{"formula": "SnP2O7", "sg": "#14", "xc": "DFT (r2SCAN)", "5s orbital population per Sn atom (occupied states)": 0.6, "occupied Sn 5s band center relative to the valence band maximum [eV]": -8.07, "5p orbital population per Sn atom (occupied states)": 0.9, "occupied Sn 5p band center relative to the valence band maximum [eV]": -5.47, "3p orbital population per P atom (occupied states)": 1.1, "occupied P 3p band center relative to the valence band maximum [eV]": -5.19}
{"formula": "La6As2PS3", "sg": "#12", "xc": "r2SCAN+rVV10", "5d orbital population per La atom (occupied states)": 2.0, "4f orbital population per La atom (occupied states)": 0.2, "DOS-weighted average of E − EF over occupied La 4f states [eV]": -2.41, "4s orbital population per As atom (occupied states)": 1.4, "DOS-weighted average of E − EF over occupied As 4s states [eV]": -10.49, "4p orbital population per As atom (occupied states)": 3.7}
{"formula": "C11H7ClFN3O", "sg": "#2", "xc": "r2SCAN+rVV10", "2p orbital population per C atom (occupied states)": 2.6, "occupied C 2p band center relative to the valence band maximum [eV]": -5.12, "1s orbital population per H atom (occupied states)": 0.7, "occupied H 1s band center relative to the valence band maximum [eV]": -6.24, "2p orbital population per O atom (occupied states)": 4.6, "occupied O 2p band center relative to the valence band maximum [eV]": -3.06}
{"formula": "Zr10MnSb5", "sg": "I422", "xc": "DFT (r2SCAN)", "5p orbital population per Sb atom (occupied states)": 3.6, "DOS-weighted average of E − EF over occupied Sb 5p states [eV]": -3.73}
{"formula": "NaTlHfCl6", "sg": "#163", "xc": "r2SCAN+rVV10", "6s orbital population per Tl atom (occupied states)": 2.0, "occupied Tl 6s band center relative to the valence band maximum [eV]": -2.83, "6p orbital population per Tl atom (occupied states)": 0.7, "5d orbital population per Hf atom (occupied states)": 2.4, "3p orbital population per Cl atom (occupied states)": 5.4, "occupied Cl 3p band center relative to the valence band maximum [eV]": -2.12}
{"formula": "SrY2Sn9", "sg": "P4/mmm", "xc": "DFT (r2SCAN)", "4d orbital population per Y atom (occupied states)": 2.2, "DOS-weighted average of E − EF over occupied Y 4d states [eV]": -2.91, "5s orbital population per Sn atom (occupied states)": 1.6, "DOS-weighted average of E − EF over occupied Sn 5s states [eV]": -7.09, "5p orbital population per Sn atom (occupied states)": 2.6, "DOS-weighted average of E − EF over occupied Sn 5p states [eV]": -3.07}
{"formula": "SrNbGe3", "sg": "#194", "xc": "DFT (r2SCAN)", "4d orbital population per Nb atom (occupied states)": 4.4, "DOS-weighted average of E − EF over occupied Nb 4d states [eV]": -2.35, "4s orbital population per Ge atom (occupied states)": 1.4, "DOS-weighted average of E − EF over occupied Ge 4s states [eV]": -8.65, "4p orbital population per Ge atom (occupied states)": 3.0, "DOS-weighted average of E − EF over occupied Ge 4p states [eV]": -2.76}
{"formula": "NbAsO4", "sg": "#52", "xc": "DFT (r2SCAN)", "4d orbital population per Nb atom (occupied states)": 2.5, "occupied Nb 4d band center relative to the valence band maximum [eV]": -3.79, "4s orbital population per As atom (occupied states)": 1.5, "occupied As 4s band center relative to the valence band maximum [eV]": -7.22, "4p orbital population per As atom (occupied states)": 1.6, "occupied As 4p band center relative to the valence band maximum [eV]": -4.08}
{"formula": "C12H4F4I2N2", "sg": "P-1", "xc": "r2SCAN+rVV10", "2p orbital population per C atom (occupied states)": 2.5, "occupied C 2p band center relative to the valence band maximum [eV]": -5.45, "1s orbital population per H atom (occupied states)": 0.7, "occupied H 1s band center relative to the valence band maximum [eV]": -6.35, "2p orbital population per N atom (occupied states)": 3.5, "occupied N 2p band center relative to the valence band maximum [eV]": -3.92}
{"formula": "La6Pd13Zn4", "sg": "#229", "xc": "DFT (r2SCAN)", "5d orbital population per La atom (occupied states)": 2.1, "DOS-weighted average of E − EF over occupied La 5d states [eV]": -2.63, "4f orbital population per La atom (occupied states)": 0.2, "DOS-weighted average of E − EF over occupied La 4f states [eV]": -2.62, "4d orbital population per Pd atom (occupied states)": 9.3, "DOS-weighted average of E − EF over occupied Pd 4d states [eV]": -3.14}
{"formula": "RuSe2", "sg": "Pnnm", "xc": "DFT (r2SCAN)", "4d orbital population per Ru atom (occupied states)": 7.2, "occupied Ru 4d band center relative to the valence band maximum [eV]": -2.12, "4p orbital population per Se atom (occupied states)": 4.1, "occupied Se 4p band center relative to the valence band maximum [eV]": -4.17}
{"formula": "AgAsOSe", "sg": "#4", "xc": "DFT (r2SCAN)", "4d orbital population per Ag atom (occupied states)": 9.8, "occupied Ag 4d band center relative to the valence band maximum [eV]": -3.56, "4s orbital population per As atom (occupied states)": 1.5, "occupied As 4s band center relative to the valence band maximum [eV]": -9.14, "4p orbital population per As atom (occupied states)": 1.9, "occupied As 4p band center relative to the valence band maximum [eV]": -4.46}
{"formula": "Ni8Rh2Ge", "sg": "#12", "xc": "DFT (r2SCAN)", "4p orbital population per Ge atom (occupied states)": 3.2, "DOS-weighted average of E − EF over occupied Ge 4p states [eV]": -4.98}
{"formula": "ordered ScRh2In0.5Ga0.5", "sg": "#123", "xc": "DFT (r2SCAN)", "3d orbital population per Sc atom (occupied states)": 1.8, "DOS-weighted average of E − EF over occupied Sc 3d states [eV]": -2.89, "4d orbital population per Rh atom (occupied states)": 8.4, "DOS-weighted average of E − EF over occupied Rh 4d states [eV]": -2.85, "5s orbital population per In atom (occupied states)": 1.1, "DOS-weighted average of E − EF over occupied In 5s states [eV]": -6.77}
{"formula": "LaCu3Si", "sg": "#63", "xc": "DFT (r2SCAN)", "3p orbital population per Si atom (occupied states)": 3.4, "DOS-weighted average of E − EF over occupied Si 3p states [eV]": -2.77}
{"formula": "BaNiSb2", "sg": "#63", "xc": "r2SCAN+rVV10", "5p orbital population per Sb atom (occupied states)": 3.9, "DOS-weighted average of E − EF over occupied Sb 5p states [eV]": -3.01}